Computed values

4H-SiC, O-vacancy pair (O_C–V_C), on a hexagonal C lattice site and a quasi-cubic C lattice site, respectively, total spin moment 0 μB in the +2 charge state and 1 μB in the +1 charge state | DD-r²SCAN (remark: from an extrapolated curve; such barriers missed their lab check, and real ones can be far lower) | classical electron-capture energy barrier from the crossing of the configuration-coordinate curves, initial charge +2 1.22 eV
reaction Ir(C2H4)(Cp)* → Ir(C2H4)* + (Cp)* on Ir(100) | harmonic transition-state theory on r²SCAN+rVV10//rev-vdW-DF2 (remark: the same calculation in rev-vdW-DF2 missed its lab check on barriers) | log10 of the reverse rate constant in s⁻¹ at 300 °C, per site at unit coverages -0.5
La-doped m-Hf₀.₅Zr₀.₅O₂ (P21/c), 12.5 cat% La, with 3.12% compensating O vacancies, ε_xx = ε_yy = +2% referred to the polar phase's (001) plane, this phase's own lowest-energy orientation, one SQS realization, Hf₁₄Zr₁₄La₄O₆₂ | r2SCAN meta-GGA (remark: not checked against measurements; the polar phase is strongly distorted) | relative energy with respect to the ferroelectric Pca2_1 film -40.4 meV per formula unit
amorphous HfO₂ with 6.7 F atoms/nm², surface O atom (bonded to 3 Hf, and to B of the adsorbate; 2.7 Å below the adsorbate-free surface's top heavy atom) beside intact adsorbed BF3, adsorbed at a surface density of 0.84 × 10¹⁴ per cm² | r²SCAN on r²SCAN+rVV10 geometries (remark: one small patch, and a learned potential made the glass; the surface is metastable, as it has a lower form) | ground-state q_Bader(O) -1.47 e | q_Bader(O) with the core hole (hole charge included) -0.87 e
the reaction Al(CH3CH(CH2)CH3)(dmap)* → Al(CH3CH(CH2)CH3)* + dmap* on Al/Cu-terminated θ-CuAl2(101), dmap: 1-dimethylamino-2-propoxide | harmonic transition-state theory on RPBE//rev-vdW-DF2 | log10 of the rate constant of the forward reaction in s⁻¹ at 200 °C 3.0 | log10 of the rate constant of the forward reaction in s⁻¹ at 300 °C 4.9 | log10 of the rate constant of the forward reaction in s⁻¹ at 400 °C 6.2 | log10 of the reverse rate constant in s⁻¹ at 300 °C, per site at unit coverages 7.1
ALD surface step RhCl(CO)₂* + Si* → Rh(CO)₂* + SiCl* on Rh(211) with 3.7 nm⁻² of preadsorbed Si, 1.07 nm² surface supercell | RPBE//rev-vdW-DF2 (remark: a bond is so stretched that an adsorbate may be little more than its pieces; a ligand is bound by another atom than usual; an adsorbed state may be short-lived; it may split as it lands) | activation energy relative to the separately adsorbed reactants 0.69 eV
bare w-ZnO(10-10), C atom (in C6H14N; bonded to H, N and 2 C; one of 2 alike) of the adsorbed product of the step SiH3* → SiH2* + H* (earlier: SiH3(NiPr2) dissociates at its bond to NiPr2), adsorbed at a surface density of 0.75 × 10¹⁴ per cm² | HSE06 ΔSCF on r²SCAN+rVV10 geometries (remark: not checked against measurements; the product may have lower forms) | core-level C 1s binding-energy shift (relative to C bonded to H, N and 2 C in gaseous SiH3(NiPr2)) -1.34 eV
amorphous In-Ga-Zn-O (In:Ga:Zn = 2:1:2), In atom (with a share of the trapped electrons; neighbours O at 2.08, 2.12 and 2.13 Å; nearest metal Ga at 2.65 Å; 2.03 Å from the defect) at an O vacancy holding one H (charge -1; as H on metal; the missing O was bonded to 1 In, 1 Ga and 1 Zn; nearest metals Ga at 1.5 Å, Zn at 1.9 Å, In at 2.0 Å, Zn at 3.4 Å and Zn at 3.7 Å) | r2SCAN meta-GGA (remark: a learned potential made the glass; it may ionize in a larger cell; metals trap two of the electrons, and in HSE06 such forms are almost never as stable as charge +1) | change in s-orbital occupation in the atomic sphere relative to the same atom in the defect-free structure 0.19
α-Al2O3 [R-3c], interstitial W, net spin 1 μB at charge +3 and 2 μB at charge +2, in a metastable form at charge +3 | r2SCAN meta-GGA (remark: one charge is never the lowest (negative U); the same atoms are lower as another defect; from an extrapolated curve; such barriers missed their lab check, and real ones can be far lower) | hole capture barrier E_b (classical, CCD, initial charge state q = +2) 0.39 eV
diamond cubic Si [Fd-3m], In on Si's site next to Se on Si's site, net spin 0 μB at charge +1 and 1 μB at charge 0 | HSE06 + one-dimensional multiphonon theory (remark: from an extrapolated curve; other routes probably dominate; such values missed their lab check badly, and real capture can be far faster) | σ_n(T = 300 K) for direct multiphonon capture of an electron at a defect of charge +1 3.7e-15 cm² | σ_n(T = 150 K) for direct multiphonon capture of an electron at a defect of charge +1 8.1e-16 cm² | σ_n(T = 450 K) for direct multiphonon capture of an electron at a defect of charge +1 8e-15 cm² | direct multiphonon rate coefficient for electron capture at T = 300 K into the defect with initial charge q = +1 7.7e-08 cm³/s | E_σ for electron capture near 300 K, initial charge state q = +1 0.06 eV
the hcp Ru(0001) / CsCl-type OsAl(110) junction, listed from the bottom up, matched at 10:5 surface cells, strained by up to 2.4%, close-packed rows parallel | LAK + Landauer transport (remark: the same calculation in r2SCAN missed its lab check on sharp joins of pure metals; an idealized interface) | resistance-area product 1.08 fΩ m² | electron reflection coefficient R (mean), bottom Ru side incidence 66.0 % | mean interface reflection probability for electrons from the upper OsAl 57.5 % | Landauer conductance per unit area 0.5727 ×10¹⁵ S/m²
hexagonal TaN [#189], Tiᵢ diffusion | r2SCAN meta-GGA (remark: not checked against measurements; may not be converged with the cell's size) | solution energy at the highest saddle point, relative to bulk Ti 9.56 eV
ordered Hf₀.₅Zr₀.₅O₂ [#7], vacancy-H pair (V_O–Hᵢ), O site, CN = 1 Hf + 2 Zr, ⟨d⟩ = 2.11 Å, M = 1 μB (q = -2) and 0 μB (q = -3) | DD-r²SCAN (remark: the host also self-traps holes; such values missed their lab check) | vertical emission energy for radiative hole capture at charge state -3 4.81 eV
cubic ordered In₀.₇₅Al₀.₂₅As [#215], Li atom occupying an Al lattice site, ordered alloy, chemical potentials referenced to the elemental phases | r²SCAN+rVV10 with HSE06 band edges (remark: not checked against measurements) | midgap formation energy 1.50 eV | preferred defect charge q with the electron chemical potential at mid-gap -2 e
H-terminated Ge(110) except at the reaction site, reaction GeCl3* + H* → GeCl2* + HCl(g) (elimination from an adsorbed fragment; the group's Cl leaves with the other site's H) at two bonded surface atoms (Ge-GeCl3 and Ge-H), surface cell area 1.36 nm² | transition-state theory on r²SCAN+rVV10 (remark: not checked against measurements; the products lie above the transition state) | base-10 logarithm of the barrier-crossing rate constant in s⁻¹ at 300 °C -3.0 | base-10 logarithm of the barrier-crossing rate constant in s⁻¹ at 400 °C -0.5 | base-10 logarithm of the barrier-crossing rate constant in s⁻¹ at 500 °C 1.3
amorphous Si₃N₄ with surface concentrations [F] = 4.3 nm⁻² and [NH] = 4.3 nm⁻², etch step (*N)2(*NH)SiF + HF(g) → (*N)(*NH)SiF2 + *NH (HF breaking the Si-N back bond (to *N)), Si site with initial bond lengths Si-F 1.59 Å and Si-N 1.69, 1.80, 1.84 Å, breaking the 1.80 Å bond, 1.16 nm² cell | HSE06-D3(BJ)//r²SCAN+rVV10 (remark: not checked against measurements; a ligand bridges two atoms, which the equation doesn't show; its edge-sharing tetrahedra may be unusually reactive; one patch of a glass that a learned potential made; one site of one small amorphous model; the surface is metastable, as it has a lower form) | reaction energy from separated reactants to product -0.27 eV
gaseous Cu(CO)2, name: dicarbonylcopper | binary-encounter-Bethe (BEB) theory on G0W0 levels//ωB97X-D3(BJ) (remark: not checked against measurements) | total EI cross section (8 eV) 0.407 Å² | total EI cross section (10 eV) 0.758 Å² | total EI cross section (12 eV) 1.12 Å² | total EI cross section (15 eV) 1.77 Å² | total EI cross section (20 eV) 3.46 Å² | total EI cross section (30 eV) 6.29 Å²
tetragonal IrO₂ [#136], Na diffusion by exchange with a vacancy, on the Ir sublattice, in a pair with one Ir vacancy | optB86b-vdW on r²SCAN geometries (remark: not checked against measurements; a structure wasn't relaxed in its final electronic state; a saddle isn't fully relaxed; activation energies built on it missed their lab check) | energy barrier for migration parallel to [1-10] 3.85 eV | upper bound on E_m for in-plane migration in (1-10) 4.17 eV | upper bound on the 3D migration barrier 4.64 eV | energy of the highest solute–vacancy exchange transition state above the lowest-energy solute–vacancy pair 1.49 eV
antiparallel bilayer of CdI2-type ZnBr2 on ZrS2 sliding from AbC AcB to AbC BaC stacking, stacking written from the bottom layer up, anion sites capitalized, lattice mismatch fully accommodated by strain | rev-vdW-DF2 (remark: not checked against measurements) | in-plane lattice parameter a 3.691 Å | change in the potential step ΔV = V(vacuum above) − V(vacuum below) -48.7 mV | half the magnitude of the change in 2D out-of-plane polarization on switching 0.216 pC/m
Ti2Ni-type Mg₂Pd, r2SCAN-optimized geometry | r²SCAN + SOC + Boltzmann transport with a constant mean free path (remark: the same calculation in r2SCAN missed its lab check) | weak-field ordinary Hall coefficient at 295 K -0.341 ×10⁻¹⁰ m³/C
amorphous In-Ga-O with In:Ga = 3:1, O atom (bonded to 3 In; 3.06 Å from the defect) at an O vacancy holding one H (charge +1; as H on metal; the missing O was bonded to 3 In and 1 Ga; nearest metals In at 2.1 Å, Ga at 2.2 Å, In at 2.2 Å, In at 2.5 Å and In at 3.4 Å) | r2SCAN meta-GGA (remark: not checked against measurements; a learned potential made the glass; without the cell's charged background, about 0.2 eV higher per unit of positive charge; with the core hole its sign may differ) | O 1s binding energy shift in the initial-state approximation, relative to the O mean in the pristine film -0.52 eV | O 1s binding energy shift in the initial-state approximation, relative to the same atom without the defect 0.21 eV
the reaction SiH3N(CH3)2* → SiH2N(CH3)2* + H* on Ni/Si-terminated NiSi(010) (axes b < a < c) | r²SCAN+rVV10//rev-vdW-DF2 (remark: the same calculation in rev-vdW-DF2 missed its lab check) | transition-state energy relative to the adsorbed reactant 0.04 eV | transition-state level on the energy profile, with the gas-phase reactant as zero -2.01 eV
Pd2Al3 [P-3m1], rearranged defect that replaces one Al with C | r2SCAN meta-GGA | Δr(C, nearest ideal Pd site) 1.00 Å
amorphous Ga-Zn oxide (Ga:Zn = 1:2), Ga atom (bonded to 5 O; to 4 O without the defect; 3.19 Å from the defect) at an O vacancy (charge 0; the missing O was bonded to 1 Ga and 3 Zn; nearest metals Zn at 1.4 Å, Zn at 1.8 Å, Zn at 1.8 Å, Ga at 3.2 Å and Zn at 3.2 Å) | r2SCAN meta-GGA (remark: not checked against measurements; a learned potential made the glass; includes a lasting rearrangement of the glass; with the core hole its sign may differ) | Ga 1s binding energy shift in the initial-state approximation, relative to the Ga mean in the pristine film 0.20 eV | Ga 1s binding energy shift in the initial-state approximation, relative to the same atom without the defect 0.37 eV